DFT results

orthorhombic strontium bismuth tantalate (Cmc21), fluorine interstitial defect (F_i) / r2SCAN / fluorine Bader net charge at a total defect charge of -1 -0.79 e